Computed values

HSE06 run on barium orthotitanate (space group P21/c) finished: magnetic moment = 0.00 μ_B/atom
r2SCAN run on V4Si2C (space group Pbam), (001) surface finished: surface formation energy = 2.83 J m-2
r2SCAN run on L21 Ru2MnGa finished: solar absorptance α_s (flat surface) = 40 %, T_vis (daylight, 200 nm thick film) = 0.00 %, plasmonic figure of merit −ε′/ε″ at 555 nm = 0.00, reflectance at 555 nm = 57 %
HSE06 with spin-orbit coupling where it matters, at 300 K run on chalcopyrite BeSiAs2 finished: conduction-band DOS effective mass from HSE06 = 0.94 m0